1. C$_{28}$H$_{28}$CuN$_2$O$_8$ [P$\bar{1}$]: r2SCAN+rVV10 opposite-spin valence band edge below the VBM 0.00 eV, width of the fully spin-polarized energy window above the CBM 1.11 eV
2. YbSc$_3$(BO$_3$)$_4$ [P$\bar{1}$]: r2SCAN meta-GGA opposite-spin valence band edge below the VBM 0.30 eV, width of the fully spin-polarized energy window above the CBM 3.52 eV
3. Cr3O8 [Pnnm]: r2SCAN+U opposite-spin valence band edge below the VBM 0.59 eV, width of the fully spin-polarized energy window above the CBM 0.93 eV
4. NaMgVCl$_6$ [P$\bar{3}$1c]: r2SCAN+U opposite-spin valence band edge below the VBM 0.93 eV, width of the fully spin-polarized energy window above the CBM 1.24 eV
5. Ba$_2$NpCmO$_6$ [C2/m]: r2SCAN+U opposite-spin valence band edge below the VBM 1.65 eV, width of the fully spin-polarized energy window above the CBM 0.68 eV
6. In2UBr4F2 [#12]: r2SCAN+rVV10 opposite-spin valence band edge below the VBM 0.77 eV, width of the fully spin-polarized energy window above the CBM 0.50 eV
7. sarcopside-type Ni$_3$(PO$_4$)$_2$: r2SCAN+U opposite-spin valence band edge below the VBM 0.25 eV, width of the fully spin-polarized energy window above the CBM 0.09 eV
8. TiVO$_4$ [P1]: r2SCAN+U opposite-spin valence band edge below the VBM 1.46 eV, width of the fully spin-polarized energy window above the CBM 0.48 eV
9. KCuNpCl$_6$ [P$\bar{3}$1c]: r2SCAN+U+rVV10 opposite-spin valence band edge below the VBM 0.11 eV, width of the fully spin-polarized energy window above the CBM 0.51 eV
10. CsKIrF$_6$ [P312]: r2SCAN meta-GGA opposite-spin valence band edge below the VBM 0.29 eV, width of the fully spin-polarized energy window above the CBM 2.73 eV
11. RbNpO$_2$(CO$_3$) [Pmn2$_1$]: r2SCAN+U opposite-spin valence band edge below the VBM 1.24 eV, width of the fully spin-polarized energy window above the CBM 0.28 eV
12. NiF$_3$ [R$\bar{3}$]: r2SCAN+U opposite-spin valence band edge below the VBM 0.10 eV, width of the fully spin-polarized energy window above the CBM 0.57 eV
13. GaUCl5 [C2/c]: r2SCAN+U opposite-spin valence band edge below the VBM 0.42 eV, width of the fully spin-polarized energy window above the CBM 0.97 eV
14. MgV4O8 [Pm]: r2SCAN+U opposite-spin valence band edge below the VBM 2.39 eV, width of the fully spin-polarized energy window above the CBM 0.94 eV
15. C14H26NiO6 [P-1]: r2SCAN+rVV10 opposite-spin valence band edge below the VBM 0.34 eV, width of the fully spin-polarized energy window above the CBM 0.00 eV
16. GdSi$_3$N$_5$ [P2$_1$2$_1$2$_1$]: r2SCAN meta-GGA opposite-spin valence band edge below the VBM 0.06 eV, width of the fully spin-polarized energy window above the CBM 0.75 eV
17. NaLiPuCl5 [C2/c]: r2SCAN+U opposite-spin valence band edge below the VBM 1.85 eV, width of the fully spin-polarized energy window above the CBM 1.64 eV
18. K$_3$Ce$_2$NpSe$_6$ [C2/m]: r2SCAN+rVV10 opposite-spin valence band edge below the VBM 1.66 eV, width of the fully spin-polarized energy window above the CBM 0.28 eV
19. Ba$_2$CuFe$_2$F$_{14}$ [C2/c]: r2SCAN+U opposite-spin valence band edge below the VBM 0.79 eV, width of the fully spin-polarized energy window above the CBM 2.84 eV
20. K$_3$FeV$_2$O$_8$ [P$\bar{3}$m1]: r2SCAN+U opposite-spin valence band edge below the VBM 0.09 eV, width of the fully spin-polarized energy window above the CBM 1.61 eV
21. Cs2UBr5Cl [I4mm]: r2SCAN+U opposite-spin valence band edge below the VBM 0.91 eV, width of the fully spin-polarized energy window above the CBM 0.98 eV
22. Fe$_3$Cr$_2$V(PO$_4$)$_6$ [P1]: r2SCAN+U opposite-spin valence band edge below the VBM 1.63 eV, width of the fully spin-polarized energy window above the CBM 0.01 eV
23. LiSrTiF6 [Cc]: r2SCAN+U opposite-spin valence band edge below the VBM 4.63 eV, width of the fully spin-polarized energy window above the CBM 0.65 eV
24. RbNa$_2$NpI$_6$ [R3]: r2SCAN+U opposite-spin valence band edge below the VBM 0.69 eV, width of the fully spin-polarized energy window above the CBM 0.82 eV